DFT results

Ti8N5 in P-4m2, ε_biax = +1.5% in the (100) plane
functional: DFT-PBEsol
density of electronic states g(E) within roughly 0.4 eV on either side of the Fermi level: 0.550 states/eV per atom
energy relative to the unstrained structure: 5.592 meV per atom
average in-plane stress (tensile positive): 5.512 GPa

AuAg2Cu2In7 in P2, -2% biaxial strain in the (001) plane
functional: DFT (LDA)
density of electronic states g(E) within roughly 0.4 eV on either side of the Fermi level: 0.351 states/eV per atom